[r2SCAN, harmonic] TlBaMg₃V₃O₁₂ (C2/c, No. 15): minimum optical phonon frequency at q = 0 (r2SCAN, imaginary given as negative) = 34 cm⁻¹, highest Γ-point phonon frequency without LO-TO splitting (r2SCAN) = 903 cm⁻¹, lowest r2SCAN vibrational frequency among modes that double the unit cell (negative for an imaginary mode) = 32 cm⁻¹, softest unstable phonon frequency calculated with the r2SCAN functional (negative, or 0 if there is none) = 0 cm⁻¹, highest lattice vibrational frequency from the r2SCAN meta-GGA = 920 cm⁻¹, phonon DOS centroid (r2SCAN) = 369 cm⁻¹